First-principles data

DFT-r2SCAN predicts that rutile-phase GeO2 (space group P42/mnm) with 4.17% of the Ge atoms replaced by Ta (1.5×10²¹ cm⁻³) (periodically repeated neutral dopants, lattice constants fixed at the undoped r2SCAN values) (remark: not checked against measurements; dopant states pin the Fermi level, so the carrier count is an estimate) has a change from spin-orbit coupling in the Fermi level's depth in the band (undoped host with as many electrons in rigid bands) of 0.000 eV.

rev-vdW-DF2 predicts that the band of the antisymmetric deformation of CH3 bonded to N (mixed with the umbrella of CH3 bonded to N; the higher in wavenumber of 2 such; 16 modes per cell) at the reacting site after the step Hf(NMe2)4 → Hf(NMe2)3* + NMe2* on bare Ir(111) (1.0 nm² cell) (remark: not checked against measurements; the product may have lower forms) has an infrared intensity (per cell, field normal to the surface) of 11 km/mol.

DFT-HSE06 predicts that the point defect Pt_{i} in monoclinic As2Te3 (each chemical potential set to the energy per atom of the pure element) (remark: a lower state may be missing; a hybrid suits this metal reservoir poorly; not checked against measurements) has a formation energy with Fermi level in mid gap of 0.02 eV, a most stable charge with Fermi level in mid gap of 0.00 e, a formation energy with Fermi level at valence band top (charge +3) of -0.66 eV and a formation energy with Fermi level at valence band top (charge 0) of 0.02 eV.

r²SCAN+rVV10 predicts that the band of the bend of OH bonded to Hf and Si (one mode per cell) at the reacting site after the step Al-O-H* + HfCl4 → Al-O-HfCl3* + HCl (earlier: AlMe3 monomer binds at O-H and loses Me as CH4, then H2O replaces the grafted group's Me with OH, releasing CH4 (twice)) on α-cristobalite SiO2(101) with 4.9 single silanols per nm² (1.6 nm² cell) (remark: such values missed their lab check in r2SCAN+rVV10; the product may have lower forms) has a harmonic wavenumber of 1171 cm-1 and a harmonic wavenumber with D in place of H of 886 cm-1.

HSE06 ΔSCF on r²SCAN geometries gives H_{i}-La_{Zr} in m-O2Zr (charge -2, atom: O with 2 Zr at 1.99 to 2.12 Å, 1 La at 2.29 Å and 1 O at 2.44 Å, 2.3 Å from the defect) (remark: such values missed their lab check) a core-level O 1s binding-energy shift (relative to the same site in the perfect crystal) of -0.88 eV and a core-level O 1s binding-energy shift (relative to the mean over O's sites in the perfect crystal) of -1.13 eV.

DFT-HSE06 gives a complex of a H interstitial and a vanadium-on-Si substitution in 4H-CSi (P6_3mc, hexagonal) (4H polytype, charge +1, spin 1/2, on the quasi-cubic site of Si, about C1 symmetry, nucleus: C with 3 Si at 1.87 to 1.91 Å and 1 V at 1.89 Å, 1.89 Å from the atom with the most spin) an isotropic ¹³C hyperfine coupling a of -17.2 MHz, an axial ¹³C hyperfine coupling b (A∥ = a + 2b) of -1.86 MHz, a net spin on the atom (in its Voronoi cell) of -0.043 electrons, a net s spin on the atom (in its PAW sphere) of -0.003 electrons and a net p spin on the atom (in its PAW sphere) of -0.031 electrons.

HSE06 ΔSCF on r²SCAN geometries predicts that a Zn atom (with a share of the trapped electrons; neighbours O at 1.95, 1.98 and 2.02 Å; nearest metal In at 2.63 Å; 2.2 Å from the defect) at an O vacancy holding one H (charge -1; as H on metal; the missing O was bonded to 1 In, 1 Ga and 1 Zn; nearest metals Ga at 1.7 Å, In at 2.0 Å, Zn at 2.2 Å, Ga at 3.2 Å and Ga at 3.7 Å) in amorphous In-Ga-Zn oxide (In:Ga:Zn = 1:4:1) (remark: not checked against measurements; a learned potential made the glass; metals trap two of the electrons, and in HSE06 such forms are almost never as stable as charge +1; without the cell's charged background, about 0.2 eV higher per unit of positive charge) has a core-level Zn 2p binding-energy shift (relative to its element's mean in the defect-free film) of -0.06 eV.

HSE06 ΔSCF on r²SCAN+rVV10 geometries gives an F atom (in F5W; bonded to W; accepting an H bond from N, accepting an H bond from O; one of 4 alike) of reacted WF6 (split into F5H2NW (with NH2 from the slab, on Hf and O) and F (on Hf)) on aminated monoclinic HfO2(001), with 3.8 bridging NH2 and 3.8 bridging OH per nm² (coverage 0.95 per nm²) (remark: its lab check passed, but had no case like this; the surface is metastable, as it has a lower form; other products may be lower) a core-level F 1s binding energy (from the vacuum level of the adsorbate-free surface, calibrated to one measured line) of 689.76 eV.

r²SCAN ΔSCF on r²SCAN+rVV10 geometries predicts that an In atom (bonded to 3 C, and to Co of the surface) of intact adsorbed InMe3 on uncovered (111) face of CoSi2 with a terminal silicon–cobalt–silicon trilayer (θ = 0.91 nm⁻²) (remark: not checked against measurements; at best metastable, as a reacted form is lower) has a core-level In 3d5/2 binding-energy shift (relative to In bonded to 3 C in gaseous InMe3, after adding the adsorbate-free surface's work function) of -2.83 eV, an initial-state part of the In 3d5/2 shift (relative to In bonded to 3 C in gaseous InMe3, after adding the adsorbate-free surface's work function) of -0.11 eV and a final-state (screening) part of the In 3d5/2 shift (relative to In bonded to 3 C in gaseous InMe3, after adding the adsorbate-free surface's work function) of -2.72 eV.

r²SCAN+rVV10 predicts that Si0.5Ge0.5(100)-(2×1), with one H on each dimer atom, after adsorbing 19.6 O per nm² (1.23 nm² cell) (remark: a rebuilt layer, which a real surface needn't reach; from a provisional projection; one random arrangement of the alloy) has a mean ICOHP of the intact back bonds to Ge before the modification (lifted surface Ge bonded to 1 O of the added atoms) of -5.21 eV and a mean ICOHP of the intact back bonds to Ge after the modification (lifted surface Ge bonded to 1 O of the added atoms) of -2.93 eV.

HSE06 on r²SCAN+rVV10 geometries gives wurtzite AlN co-doped with Be (16.7% of cation sites) and Zr (16.7% of cation sites) (no applied stress, one quasirandom Al32Be8Zr8N48 supercell, lowest-energy route found for polarity inversion of 48 f.u., path unconstrained) a calculated band gap (at the transition state) of 3.2 eV.

r²SCAN on r²SCAN+rVV10 geometries gives reacted acetylacetone (enol) (split into C5H7O2 (on Ti) and H (on O)) on bare r-TiO2(110) (rutile phase) (θ = 0.87 nm⁻²) (remark: other products may be lower) a shift of the vacuum level by the adsorbate (relative to the adsorbate-free surface) of -1.35 eV.

RPBE gives HfSi2 (Cmcm) (C49 structure, axes c < a < b, in tension along [100], other stresses relaxed) a true tensile stress (at 1% tensile strain) of 1.75 GPa, a true tensile stress (at 2.5% tensile strain) of 4.28 GPa, a true tensile stress (at 5% tensile strain) of 8.19 GPa, a true tensile stress (at 7.5% tensile strain) of 11.5 GPa and a true tensile stress (at 10% tensile strain) of 14.3 GPa.

HISS gives the point defect Zn_{Hf} in hafnon (HfO4Si) (total magnetization (μB): 1 for q = -1, 0 for q = -2) (remark: one charge is never the lowest (negative U); this method missed its lab check) a transition level above valence band (-1/-2) of 1.60 eV and a transition level below conduction band (-1/-2) of 6.60 eV.

DFT-HSE06 predicts that In_{Ga}-Fe_{Ga} in alpha-GaN (charge 0, spin 5/2, about Cs symmetry, nucleus: In with 4 N at 2.10 to 2.11 Å, part of the defect, 3.21 Å from the atom with the most spin) (remark: the isotropic part lacks core polarization) has a principal ¹¹⁵In hyperfine value (smallest in size) of 4.84 MHz, a principal ¹¹⁵In hyperfine value (middle in size) of 5.55 MHz and a principal ¹¹⁵In hyperfine value (largest in size) of 9.78 MHz.

rev-vdW-DF2 predicts that H elimination from adsorbed SiH3CH3 to adsorbed SiH2CH3 on Si-terminated RhSi(011) (MnP-type, lattice axes b < a < c) carrying 20.2 Rh/nm² (surface cell area 1.58 nm²) (remark: this method missed its lab check on clean surfaces' barriers; the saddle has no imaginary mode on a rigid slab; the saddle is mainly another motion than the bond's breaking; further bonds break past the saddle) has a reverse activation barrier from the separately adsorbed products of 2.10 eV and an energy of the transition state relative to the gas-phase reactant of -1.20 eV.

ωB97M-V//ωB97X-D3(BJ) gives the vapor-phase conversion of VCl4 to V((CH3)3CNH)Cl3 by protonolysis with (CH3)3CNH2 (byproduct HCl) (remark: this method missed its lab check on transition metals' reaction enthalpies) a reaction enthalpy at 298 K of -6.2 kJ/mol, a Gibbs energy of reaction at 100 °C and 1 bar of -2.0 kJ/mol, a Gibbs energy of reaction at 200 °C and 1 bar of -0.4 kJ/mol, a Gibbs energy of reaction at 300 °C and 1 bar of 1.1 kJ/mol and a Gibbs energy of reaction at 400 °C and 1 bar of 2.6 kJ/mol.

transition-state theory with Eckart tunneling on PW6B95-D3(BJ)//ωB97X-D3(BJ) predicts that the gas-phase ligand exchange AlH(CH3CH(CH3)O)(CH3) + SiH4 → AlH2(CH3CH(CH3)O) + SiH3CH3 (remark: not checked against measurements) has a log10 of the rate constant in cm³ molecule⁻¹ s⁻¹ (100 °C, high-pressure limit) of -28.6, a log10 of the rate constant in cm³ molecule⁻¹ s⁻¹ (200 °C, high-pressure limit) of -25.6, a log10 of the rate constant in cm³ molecule⁻¹ s⁻¹ (300 °C, high-pressure limit) of -23.5 and a log10 of the rate constant in cm³ molecule⁻¹ s⁻¹ (400 °C, high-pressure limit) of -22.1.

r²SCAN on r²SCAN+rVV10 geometries gives the reaction Si-C + H2 → Si-H + H-C of one molecule with one Si-C bond in hydrogenated amorphous silicon carbonitride (SiCN:H) with 21% H (modelled as Si46N32C26H28) (mean over 3 typical bonds) (remark: the same calculation in r2SCAN+rVV10 missed its lab check on reaction energies; the glass is a bond-switching model; this glass's gap and easiest reactions may be those of defects) a reaction energy (from the free gas and the empty glass, negative if favourable) of 1.70 eV.

HSE06 on r²SCAN+rVV10 geometries gives wurtzite AlN with Ca on 8.33% of the cation sites and Zr on 8.33% of the cation sites ((0001) film at +3% biaxial strain, one quasi-random Al40Ca4Zr4N48 cell, lowest unconstrained path found for polarization reversal in 48 formula units) a calculated band gap (at the transition state) of 3.5 eV.

PBEsol ΔSCF on r²SCAN+rVV10 geometries predicts that a C atom (bonded to H, N and C, and to Ta of the surface; C-N 1.45 Å, C-C 1.50 Å, C-surface Ta 2.35 Å) of intact adsorbed pyridine on bare Ta(110) (coverage 0.81 per nm²) (remark: its lab check passed, but had no case like this) has a core-level C 1s binding energy (from the Fermi level, calibrated to one measured line) of 284.82 eV.

DFT-r2SCAN predicts that an O atom (bonded to 1 In and 2 Ga; 2.75 Å from the defect) at interstitial H (charge -1; as a hydroxyl; nearest metals Ga at 2.5 Å, Ga at 2.6 Å, In at 2.9 Å, In at 3.1 Å and Ga at 3.3 Å) in amorphous In-Ga mixed oxide with a molar In-to-Ga ratio of 1:2 (remark: not checked against measurements; a learned potential made the glass; it may ionize in a larger cell; metals trap two of the electrons, and in HSE06 such forms are almost never as stable as charge +1; without the cell's charged background, about 0.2 eV higher per unit of positive charge; with the core hole its sign may differ) has an initial-state O 1s binding-energy shift (relative to its element's mean in the defect-free film) of -0.52 eV and an initial-state O 1s binding-energy shift (relative to the same atom without the defect) of 0.13 eV.

r²SCAN+rVV10 predicts that an O atom (in CH3AlClO3; bonded to H and O; accepting an H bond from O, donating an H bond to Cl) of the adsorbed product of the step O-AlMeCl* + O3 → O-AlCl(CH2-OOOH)* (earlier: AlMe2Cl monomer binds at O-H and loses Me as CH4) on hydroxylated α-Al2O3(0001), with 15.3 bridging OH per nm² (coverage 0.73 per nm²) (remark: the product may have lower forms) has a bond length O-H of 0.99 Å, a bond length O-O of 1.44 Å, a hydrogen-bond length from H to its acceptor (accepted from O) of 1.90 Å, a hydrogen-bond length from H to its acceptor (donated to Cl) of 2.20 Å and a height above the adsorbate-free surface's top heavy atom of 2.6 Å.

rev-vdW-DF2 predicts that the reaction Al(C2H5)2F* → Al(C2H5)F* + C2H5* on Al/Ru-terminated RuAl(110) (remark: this method puts whole depositions too far uphill) has a reaction energy (each species adsorbed separately) of -0.32 eV.